1. hydroxylated (0001) slab of wurtzite ZnO (bridging OH: 5.6 nm⁻²), O atom (in C2H5O3Zn; bonded to O and C) of the adsorbed product of the step O-ZnEt* + O3 → O-Zn(CH2CH2-OOOH)* (earlier: ZnEt2 binds at O-H and loses Et as C2H6), coverage 0.92 per nm²: r2SCAN ΔSCF on r2SCAN+rVV10 geometries (remark: its lab check passed, but had no case like this; the slab has an unscreened polarization field; the slab's own field lowers the top's lines by roughly 0.2 eV against the substrate's; the product may have lower forms) initial-state part of BE(O 1s) − BE(substrate O 1s) 2.98 eV
2. amorphous HfO2 with 6.7 OH per nm², O atom (bonded to C) of intact adsorbed CO, coverage 0.84 per nm²: r2SCAN ΔSCF on r2SCAN+rVV10 geometries (remark: its lab check passed, but had no case like this; one small patch, and a learned potential made the glass) initial-state part of BE(O 1s) − BE(substrate O 1s) 4.42 eV